Calculated properties

Al3IrTe6 in P-31c, (11-20) surface | r2SCAN+rVV10 (remark: perhaps lowered by a distortion) | surface energy σ: 0.41 J/m^2
FeBe (1 0 0) surface in P4/mmm, No. 123 | DFT-r2SCAN | surface energy σ: 2.68 J/m^2
NbFe<sub>2</sub> (2 1 0) surface in Fd-3m, No. 227 | DFT-r2SCAN | surface energy σ: 2.77 J/m^2
EuB<sub>2</sub>O<sub>4</sub> (0001) surface in R-3, No. 148 | DFT-r2SCAN | surface energy σ: 0.44 J/m^2
OsPt<sub>3</sub>Si<sub>2</sub> (1 1 2) surface in P-4m2, No. 115 | DFT-r2SCAN | surface energy σ: 1.98 J/m^2
SrLaMgHfO<sub>5</sub>F (0 0 1) surface in P2<sub>1</sub>, No. 4 | DFT-r2SCAN | surface energy σ: 0.99 J/m^2
Li<sub>2</sub>Sc<sub>3</sub>Zr<sub>5</sub>N<sub>9</sub> (3 0 1) surface in Pm, No. 6 | DFT-r2SCAN | surface energy σ: 1.28 J/m^2
InTh<sub>4</sub>Te<sub>3</sub> (1 1 0) surface in Im-3m, No. 229 | r2SCAN+rVV10 | surface energy σ: 1.00 J/m^2
Ni<sub>4</sub>Pd<sub>2</sub>In<sub>2</sub>N (0 0 1) surface in I4/mmm, No. 139, nonmagnetic calculation | DFT-r2SCAN | surface energy σ: 1.34 J/m^2
Zr2As in P4/nmm, (001) surface | r2SCAN+rVV10 | surface energy σ: 0.83 J/m^2
(0001) CsTa3O6 surface in #193 | DFT-r2SCAN (remark: may be polar) | surface energy σ: 0.62 J/m^2
ScNbN<sub>2</sub> (10-13) surface in P6<sub>3</sub>/mmc, No. 194 | DFT-r2SCAN | surface energy σ: 2.61 J/m^2
PbGa<sub>2</sub>S<sub>4</sub> (0 0 1) surface in Fddd, No. 70 | r2SCAN+rVV10 | surface energy σ: 0.39 J/m^2
BiRhO3 in Pnma, (100) surface | DFT-r2SCAN | surface energy σ: 1.02 J/m^2
CaNi<sub>2</sub>As<sub>2</sub> (1 0 3) surface in I4/mmm, No. 139, nonmagnetic calculation | DFT-r2SCAN | surface energy σ: 0.66 J/m^2
VO[BO<sub>2</sub>F(OH)] (-1 1 1) surface in P-1, No. 2 | r2SCAN+U+rVV10 | surface energy σ: 0.21 J/m^2
Bi<sub>3</sub>Mn<sub>2</sub>SbS<sub>8</sub> (0 0 1) surface in Cm, No. 8, terminated at a different atomic plane | r2SCAN+rVV10 | surface energy σ: 0.33 J/m^2
Ba2Ca3Si2N6 in C2/m, (10-1) surface | DFT-r2SCAN (remark: perhaps lowered by a distortion) | surface energy σ: 0.80 J/m^2
FePt<sub>2</sub> (0 0 1) surface in I4/mmm, No. 139 | DFT-r2SCAN | surface energy σ: 1.58 J/m^2
Sr4GeTe2 in Pbam, (130) surface | r2SCAN+rVV10 | surface energy σ: 0.61 J/m^2
MgPd<sub>8</sub>Sb<sub>2</sub> (0 1 2) surface in Immm, No. 71 | DFT-r2SCAN | surface energy σ: 1.31 J/m^2
Sc<sub>3</sub>Hf<sub>2</sub>N<sub>4</sub> (2 0 1) surface in C2/m, No. 12 | DFT-r2SCAN | surface energy σ: 2.01 J/m^2
CsPt<sub>2</sub>Te<sub>3</sub> (0001) surface in P-3m1, No. 164 | r2SCAN+rVV10 | surface energy σ: 0.16 J/m^2
RuAuAl2 in P4/mmm, (001) surface | DFT-r2SCAN | surface energy σ: 1.41 J/m^2